AuCSc2 (P63/mmc) / DFT-r2SCAN / mean atoms-in-molecules (AIM) basin volume for Sc: 10.3 Å³ / mean atoms-in-molecules (AIM) basin volume for Au: 28.3 Å³ / mean atoms-in-molecules (AIM) basin volume for C: 18.0 Å³
Ga2I8InTl (I-4m2) / r2SCAN+rVV10 / volume per atom: 44 A^3/atom